Crystal, Space group, Theory, Remark, Mixing energy relative to CaAl2 and CaLi2 in the Fd-3m structure [meV per atom]
intermetallic Ca4Li5Al3, P2/m, PBEsol, doubtful, -7.308